We ran r²SCAN on a (121)-oriented surface of Cs2H3N [Pnna, #52] and found that its ionisation potential from a semi-local functional is 2.91 eV and its electron affinity at the semilocal level is 0.03 eV.
We ran r2SCAN+rVV10 on a (100)-oriented surface of UPb2O5 [P2/c, #13] (against: water) and found that its ionisation potential from a semi-local functional is 5.45 eV and its electron affinity at the semilocal level is 3.81 eV.
When a (100)-oriented surface of Nb2MgK2O4F6 [Fmm2, #42] is calculated with r2SCAN+rVV10, the ionisation potential from a semi-local functional is 8.30 eV and the electron affinity at the semilocal level is 5.79 eV.
We ran r2SCAN+rVV10 on a (110)-oriented surface of Rb3TeF [Pm-3m, #221] and found that its ionisation potential from a semi-local functional is 2.38 eV and its electron affinity at the semilocal level is -0.47 eV.